Simulation summary

Li5BaYCdBiSb3 in P3m1, No. 156, temperature: 300
functional: r²SCAN
largest eigenvalue of κ_lat (r2SCAN, phonon BTE, T = 300 K): 1.22 W/(m·K)
lattice contribution to the thermal conductivity at 300 K (directional average, single isotope per element, r2SCAN + BTE): 1.08 W/(m·K)
τ_4ph⁻¹/τ_tot⁻¹ for heat-carrying modes (r2SCAN-BTE, T = 300 K): 14.8 %
phonon mean free path at which the normalized cumulative κ_L reaches 0.5 (BTE with r2SCAN, T = 300 K): 24.4 nm
a-axis lattice thermal conductivity at 300 K (r2SCAN, phonon BTE): 1.22 W/(m·K)
phonon thermal conductivity along b at 300 K from r²SCAN Boltzmann transport calculations: 1.22 W/(m·K)